Simulation summary

1. (101) surface of α-cristobalite SiO2 with 4.9 Q³ silanols/nm², band of the O-H stretch of weakly hydrogen-bonded OH bonded to Hf and Si (one mode per cell) at the reacting site after the step Al-O-H* + HfCl4 → Al-O-HfCl3* + HCl (earlier: AlMe3 monomer binds at O-H and loses Me as CH4, then H2O replaces the grafted group's Me with OH, releasing CH4 (twice)), simulation cell of 1.6 nm²: r²SCAN+rVV10 (remark: not checked against measurements; the product may have lower forms) IR intensity per cell with the field normal to the surface 5.2 km/mol
2. otherwise H-terminated Si(001)-2×1, band of the antisymmetric N-H stretch of NH2 bonded to Ge (one mode per cell) at the reacting site after the step NH3(g) → NH2* + H* (at the two atoms of one dimer (bare Ge and bare Ge)), simulation cell of 2.4 nm²: r²SCAN+rVV10 (remark: not checked against measurements; the product may have lower forms) IR intensity per cell with the field normal to the surface 0.0 km/mol
3. GaN(10-10), clean surface, band of the umbrella of CH3 bonded to N (the lower in wavenumber of 2 such; one mode per cell) at the reacting site after the step SiMe3(NMe2) → SiMe3* + NMe2*, simulation cell of 1.0 nm²: GGA-PBEsol (remark: not checked against measurements; the product may have lower forms; rough, from few k-points) in-plane IR intensity per cell (x + y) 0.5 km/mol
4. hydroxylated (-111) surface of monoclinic HfO2 with 2.3 terminal OH/nm² and 2.3 bridging OH/nm², band of the symmetric Hf-O stretch of OH bonded to two Hf (one mode per cell) at the reacting site after the step O-H* + MoOCl4 → O-MoOCl3* + HCl, simulation cell of 1.3 nm²: GGA-PBEsol (remark: not checked against measurements; other bonds also changed, which the equation doesn't show; the product may have lower forms; less sure, as it couples to atoms that were held; rough, from few k-points) in-plane IR intensity per cell (x + y) 35 km/mol
5. (0001) face of beta-Si3N4 carrying 6.0 NH2 sites and 6.0 NH sites per nm², band of the rock of NH2 bonded to Hf and Si (mixed with the twist of NH2 bonded to Hf and Si; one mode per cell) at the reacting site before the step N-H* + N-HfCl3* → (N)2HfCl2* + HCl (earlier: HfCl4 binds at N-H and loses Cl as HCl), simulation cell of 1.5 nm²: GGA-PBEsol (remark: not checked against measurements) IR intensity per cell with the field normal to the surface 9.3 km/mol
6. amorphous InGaZnO4 with 6.9 OH per nm², band of the torsion of OH bonded to Ga (one mode per cell) at the reacting site before the step O-HfCl3* + H2O → O-HfCl2(OH)* + HCl (earlier: HfCl4 binds at O-H and loses Cl as HCl), 1.2 nm² cell: GGA-PBEsol (remark: not checked against measurements; one small patch, and a learned potential made the glass; other bonds also changed, which the equation doesn't show; rough, from few k-points) in-plane IR intensity per cell (x + y) 0.7 km/mol
7. Ru(0001) with 0.25 ML of O in hcp hollows, (2×2), band of the antisymmetric C-H stretch of CH3 bonded to N (the lower in wavenumber of 2 such; 4 modes per cell) at the reacting site after the step Ti(NMe2)4 → Ti(NMe2)3* + NMe2*, simulation cell of 1.0 nm²: rev-vdW-DF2 (remark: not checked against measurements; the product may have lower forms) IR intensity per cell with the field normal to the surface 10 km/mol
8. bare Ir(111), band of the Mo-Cl stretch of Cl bonded to Mo (one mode per cell) at the reacting site before the step MoO2Cl* → MoO2* + Cl* (earlier: MoO2Cl2 dissociates at its bond to Cl), 1.0 nm² cell: rev-vdW-DF2 (remark: not checked against measurements) IR intensity per cell with the field normal to the surface 41 km/mol
9. bare aluminum (111) substrate, band of the antisymmetric N-C stretch of CH3 bonded to N (mixed with the rock of CH3 bonded to N; the higher in wavenumber of 2 such; one mode per cell) at the reacting site before the step SiMe3* → SiMe2* + Me* (earlier: SiMe3(NMe2) dissociates at its bond to NMe2), simulation cell of 1.1 nm²: r²SCAN+rVV10 (remark: not checked against measurements) IR intensity per cell with the field normal to the surface 0.0 km/mol
10. bare tungsten (110) substrate, band of the Mo-O stretch of O bonded to Mo and W (mixed with the W-O stretch of O bonded to Mo and W; one mode per cell) at the reacting site before the step MoO2Cl* → MoO2* + Cl* (earlier: MoO2Cl2 dissociates at its bond to Cl), simulation cell of 1.1 nm²: GGA-PBEsol (remark: not checked against measurements; other bonds also changed, which the equation doesn't show) IR intensity per cell with the field normal to the surface 2.6 km/mol
11. bare molybdenum (110) substrate, band of the antisymmetric deformation of CH3 bonded to N (the higher in wavenumber of 2 such; 2 modes per cell) at the reacting site before the step NMe2* + H* → HNMe2 (earlier: HNMe2 dissociates at a bond to H), simulation cell of 1.1 nm²: GGA-PBEsol (remark: not checked against measurements) IR intensity per cell with the field normal to the surface 9.0 km/mol
12. hydroxylated (-111) surface of monoclinic ZrO2 with 4.5 bridging OH groups per nm², band of the Zr-O stretch of O bonded to Hf and Zr (mixed with the antisymmetric Zr-O stretch of O bonded to Hf and three Zr; one mode per cell) at the reacting site before the step O-HfCl3* + H2O → O-HfCl2(OH)* + HCl (earlier: HfCl4 binds at O-H and loses Cl as HCl), simulation cell of 1.3 nm²: GGA-PBEsol (remark: not checked against measurements; less sure, as it couples to atoms that were held; rough, from few k-points) in-plane IR intensity per cell (x + y) 420 km/mol
13. bare InP(110), band of the symmetric C-H stretch of CH3 bonded to N (one mode per cell) at the reacting site after the step SiMe3(NMe2) → SiMe3* + NMe2*, 1.5 nm² cell: rev-vdW-DF2 (remark: not checked against measurements; the product may have lower forms) IR intensity per cell with the field normal to the surface 0.7 km/mol
14. clean α-Al2O3(0001) surface, band of the antisymmetric Mo-F stretch of F bonded to Mo (one mode per cell) at the reacting site after the step MoF6 → MoF5* + F*, simulation cell of 1.4 nm²: rev-vdW-DF2 (remark: not checked against measurements; the product may have lower forms; less sure, as it couples to atoms that were held) IR intensity per cell with the field normal to the surface 0.2 km/mol
15. MgO(100), clean surface, band of the skeletal bend at N bonded to two C and Mg (mixed with the Mg-N stretch of N bonded to two C and Mg; rock of CH3 bonded to N; one mode per cell) at the reacting site after the step SiMe3(NMe2) → SiMe3* + NMe2*, simulation cell of 1.4 nm²: HSE06-D3(BJ) (remark: not checked against measurements; the product may have lower forms) IR intensity per cell with the field normal to the surface 8.8 km/mol
16. otherwise clean Ge(001)-2×1, band of the bend of GeH bonded to three Ge (2 modes per cell) at the reacting site before the step I* + H* → HI(g) (at facing atoms of two dimer rows (Ge-I and Ge-H)), 2.6 nm² cell: rev-vdW-DF2 (remark: not checked against measurements) IR intensity per cell with the field normal to the surface 0.1 km/mol